{"formula": "gas-phase abstraction Ir(MeCp)(chd) + CH3 → Ir(cyclo[CH2CHCHCHCHCH])(MeCp) + CH4", "case": "chd: 1,3-cyclohexadiene", "xc": "ωB97X-D3(BJ)", "Hirshfeld atomic charge of iridium in product 1 [e]": 0.15, "C-H bond length in the second product (bond formed by the reaction) [Å]": 1.10, "Mayer's bond order for the new carbon-hydrogen bond in the second-listed product": 1.00, "Hirshfeld charge of the carbon atom in the second product [e]": -0.17}